hybrid DFT (HSE06) predicts that Al-doped TiSi(111)/Si(001) interface (Al on Si site) (2D concentration of 1.12×10¹⁴ atoms per cm²) (remark: an idealized interface; the same calculation in r2SCAN failed its lab check) has an energy of the substitutional solute deep inside the Si region, relative to the primary interface site of 1.37 eV, an energy difference ΔE (substitutional site in the 3rd Si atomic plane minus main interfacial site) of 0.64 eV, an energy on the substitutional site in the first atomic layer of Si relative to the main interface site of 0.00 eV and a site energy when replacing silicon in the interior of TiSi, with the main interface site taken as zero of 1.09 eV. DFT (r2SCAN) predicts that P replacing Si at the interface between Si(111) and SiO2, graded interface structure (2D concentration of 1.95×10¹⁴ atoms per cm²) (remark: a nearly equal site gives another shift; energies inside the oxide are probably several eV too high; an idealized interface; this method failed its lab check) has a site energy when replacing oxygen in the interior of SiO2, with the main interface site taken as zero of 1.06 eV. DFT (r2SCAN) predicts that Bi in place of Ge or Si at the interface of SiO2 on Si0.5Ge0.5(001) (1.62×10¹⁴ per cm²) (remark: energies inside the insulator are largely the cost of charging the slab; an idealized interface; this method failed its lab check) has a site energy when replacing silicon in the interior of Si0.5Ge0.5, with the main interface site taken as zero of 0.06 eV, a site energy when replacing germanium in the interior of Si0.5Ge0.5, with the main interface site taken as zero of 0.02 eV, a ΔE (replacing Si in Si0.5Ge0.5 atomic layer 6, with respect to the main interface site) of 0.10 eV, an E(Si site, Si0.5Ge0.5 atomic layer 3) − E(main interface site) of 0.09 eV, an E(Ge site, Si0.5Ge0.5 atomic layer 3) − E(main interface site) of 0.00 eV and an energy on the Si site in the first atomic layer of Si0.5Ge0.5 relative to the main interface site of 1.76 eV. DFT (r2SCAN) gives substitutional Pb on Ge or Si sites at the Si0.75Ge0.25/Si(001) interface (2D concentration of 1.69×10¹⁴ atoms per cm²) (remark: the alloy is an ordered stand-in) a site energy when replacing germanium in the second atomic layer of Si0.75Ge0.25, with the main interface site taken as zero of 0.01 eV and a site energy when replacing silicon in the interior of Si0.75Ge0.25, with the main interface site taken as zero of 0.01 eV.